Computed values

When the reaction Sc(hfac)* + Hhfac(g) → Sc(hfac)2* + H* (on O) at a top Sc atom (originally bonded to 5 O) on clean (111) surface of bixbyite Sc$_2$O$_3$ (1.67 nm² supercell) is calculated with RPBE//r2SCAN+rVV10 (remark: not checked against measurements; a state may be metastable), the ligand-uptake reaction energy is -0.71 eV.
When the bimolecular gas-phase exchange SiH$_2$(OCH$_3$)$_2$ + BH$_3$ → SiH$_3$OCH$_3$ + BH$_2$OCH$_3$ is calculated with r2SCAN-D4//ωB97X-D3(BJ) (remark: not checked against measurements), the Δ$_r$H(298 K) is -44.8 kJ mol⁻¹.
We ran RPBE ΔSCF on r2SCAN+rVV10 geometries on a C atom (in C2H5; bonded to 3 H and C, and to Ta of the surface) of reacted GaEt3 (split into C2H5Ga (on Ta), C2H5 (on Ta), C2H4 (on Ta) and H (on Ta)) on bare Ta(110) (coverage 0.81 per nm²) (remark: its lab check passed, but had no case like this; other products may be lower) and found that its C 1s core-level binding energy (CLBE, Fermi-level reference, aligned to one measured peak) is 285.22 eV.
When an O atom (bonded to C, and to Zr of the surface) of intact adsorbed MeCHO on hydroxylated monoclinic ZrO2(-111), with 4.5 bridging OH per nm² (coverage 0.75 per nm²) is calculated with r2SCAN+rVV10 (remark: a bond of the surface opens), the length of the O–C bond is 1.36 Å, the oxygen–zirconium bond distance to the surface is 2.06 Å and the height relative to the topmost heavy atom of the surface before adsorption is 0.4 Å.
We ran scalar-relativistic LDA on the Os + Hg system (two neutral atoms in free space) (most stable electronic state found, E = 0 for the dissociated atoms) (remark: not checked against measurements; lacks spin-orbit coupling, which matters here) and found that its pair interaction energy at an interatomic distance of 1.2 Å is 134.6 eV, its pair interaction energy at an interatomic distance of 1.3 Å is 86.89 eV, its pair interaction energy at an interatomic distance of 1.4 Å is 56.39 eV, its pair interaction energy at an interatomic distance of 1.5 Å is 36.71 eV, its pair interaction energy at an interatomic distance of 1.6 Å is 23.96 eV and its pair interaction energy at an interatomic distance of 1.8 Å is 9.554 eV.
We ran PBEsol ΔSCF on HSE06+D3(BJ) geometries on an O atom (bonded to 3 Hf at 1.98 to 2.18 Å; 5.1 Å from the defect's centre; 3.3 Å into the amorphous HfO2 from the interface) at a Se vacancy with added 2 F (charge -1; spin moment 1 μB; 1.3 Å into the monolayer WSe2 from the interface) in a stack of a-HfO$_2$ on monolayer WSe$_2$ (remark: atoms' shifts narrowly missed their lab check; one small model of the interface) and found that its initial-state contribution to the O 1s core-level shift relative to the same atom without the defect is -0.70 eV and its final-state term of ΔE$_B$(O 1s) relative to the same atom in the defect-free model is 0.06 eV.
We ran r2SCAN ΔSCF on r2SCAN+rVV10 geometries on an O atom (bonded to C and Ti, and to 2 Mo of the surface) of intact adsorbed Ti(OiPr)4 on bare Mo(110) (coverage 0.65 per nm²) (remark: its lab check passed, but had no case like this) and found that its O 1s core-level binding energy (CLBE, Fermi-level reference, aligned to one measured peak) is 532.03 eV.
We ran HSE06 ΔSCF on r2SCAN+rVV10 geometries on an O atom (bonded to Si of the surface) of reacted O2 (split into O (on N) and O (on Si)) on a-Si$_2$N$_2$O terminated by NH$_2$ (1.7 nm⁻²), OH (3.4 nm⁻²) and NH (3.4 nm⁻²) (at a coverage of 0.85/nm²) (remark: its lab check passed, but had no case like this; one small patch, and a learned potential made the glass; the surface is metastable, as it has a lower form; other products may be lower; less sure, as electrons probably drifted into a level that the hole pulls down) and found that its E$_B$(O 1s) (adsorbate-free surface E$_{vac}$ = 0, calibrated to one experimental line) is 534.65 eV and its O 1s BE shift from the substrate signal is -1.66 eV.
We ran binary-encounter-Bethe (BEB) theory on G0W0 levels//ωB97X-D3(BJ) on gaseous SbHBr (name: bromohydridoantimony) (remark: this method missed its lab check) and found that its maximum total electron ionization cross section σ$_{max}$ is 9.99 Å².
When the ligand transfer F* + AlCl(CH3)2 → Cl* + AlF(CH3)2, which hands Cl to a top Cd atom (originally bonded to 7 F) on CdF$_2$(111) (1.50 nm² supercell) is calculated with ωB97M-V//r2SCAN+rVV10 (remark: r2SCAN+rVV10 missed its lab check on barriers; no saddle was found), the E(TS) − E(adsorbed state) is 0.98 eV.
When an O$_\text{As}$ center in GaAs (+1 charge state, C_3v configuration) is calculated with r2SCAN meta-GGA, the average distance between the defect O and its 3 neighbouring Ga atoms in a supercell of 64 lattice sites sampled at a single k-point is 2.024 Å and the total magnetic moment (spin contribution) is 0 μ_B.
When the reaction Ta(NH3)Cp(CO)3* → Ta(NH3)Cp(CO)2* + CO* on N-terminated ε-TaN(10-11) is calculated with RPBE//rev-vdW-DF2 (remark: this method puts whole depositions too far uphill; a bond is so stretched that an adsorbate may be little more than its pieces; a pose with a barely broken bond is lower), the reaction energy E$_{rxn}$, non-interacting separate adsorbates is -1.57 eV.